Computed values

compound	symmetry	system	theory	ionisation energy [eV]
ordered Cd0.5Zn0.5O (1 0 0)	Pna21	d_slab = 14.7 Å	vdW-DF-cx	5.48
K2ThAu2Te4	C2/m	(010) surface, 9.1 Å film	r²SCAN	4.43